Computed values

Formula, Space group, Method, Result
Hf2WMn3, R-3m, r²SCAN, bare Drude plasma energy 3.66 eV; lowest of the three principal unscreened plasma energies 3.26 eV; energy of the lowest-lying plasmon 9.85 eV; fraction of incident sunlight absorbed by an opaque specimen 42 %; visible light transmission (VLT) through a 10 nm film 14 %; hyperbolic bandwidth 0.00 eV
ScZr8, I4/mmm, r²SCAN, bare Drude plasma energy 4.57 eV; lowest of the three principal unscreened plasma energies 4.41 eV; energy of the lowest-lying plasmon 7.81 eV; −ε_1/ε_2 at 633 nm 0.32; fraction of incident sunlight absorbed by an opaque specimen 36 %; visible light transmission (VLT) through a 10 nm film 27 %